formula, symmetry, case, theory, remark, result
Cu6Ge, R-3m, at 2 GPa, DFT-r2SCAN, -, change in volume -1.287 %
calcium lead telluride (CaPb2Te3), "Immm, no. 71", -, DFT-r2SCAN, -, volume 34.3 Å³ per atom
NaAc2RuSe6, Fm-3m, -, MS1, not the ground state, volume 25.5 Å³ per atom
ordered Ti0.25Zr0.75S0.25Se1.75, "P3m1, no. 156", +2.4% isotropic strain within the (0001) plane, HSEsol, -, calculated smallest direct gap 0.897 eV